First-principles data

Within PET-OMat-S (machine-learned potential), ZrRuBi [P-62m] is found to have a lowest optical-branch frequency at the BZ center (negative for an imaginary mode) of -69.70 1/cm.
AlPO4 [I-4] (under biaxial strain of -2.25% in the (001) plane, other dimensions fixed) was studied in r²SCAN, where its lowest optical-branch frequency at the BZ center (negative for an imaginary mode) equals 142.5 1/cm.
Within r²SCAN+rVV10, Sb2Se2Te [R-3m] is found to have a lowest optical-branch frequency at the BZ center (negative for an imaginary mode) of 51.97 1/cm.
Within MACE-MPA-0+D3(BJ) (machine-learned potential), CSi2O6 [C2] is found to have a lowest optical-branch frequency at the BZ center (negative for an imaginary mode) of 135.9 1/cm.
Within PBEsol, Cd4SSeTe2 [P-42m] is found to have a lowest optical-branch frequency at the BZ center (negative for an imaginary mode) of 37.92 1/cm.
Within PBE+D3, wurtzite CdS [P63mc] is found to have a lowest optical-branch frequency at the BZ center (negative for an imaginary mode) of 37.95 1/cm.
Within MACE-MPA-0 (machine-learned potential), KRu2S6 [Fd-3m] is found to have a lowest optical-branch frequency at the BZ center (negative for an imaginary mode) of -92.67 1/cm.
RuCoNi2Si8 [Cmmm] was studied in GFN1-xTB (tight binding), where its lowest optical-branch frequency at the BZ center (negative for an imaginary mode) equals -85.74 1/cm.
KLiMoN2 [P-4m2] was studied in PET-OMat-S (machine-learned potential), where its lowest optical-branch frequency at the BZ center (negative for an imaginary mode) equals 58.27 1/cm.
Within PBEsol, In2CS [P3m1] is found to have a lowest optical-branch frequency at the BZ center (negative for an imaginary mode) of 64.06 1/cm.
CuZn2O3 [P63mc] was studied in MACE-MPA-0 (machine-learned potential), where its lowest optical-branch frequency at the BZ center (negative for an imaginary mode) equals 35.39 1/cm.
Within PET-OMat-S (machine-learned potential), TaWO5 [Amm2] is found to have a lowest optical-branch frequency at the BZ center (negative for an imaginary mode) of 50.95 1/cm.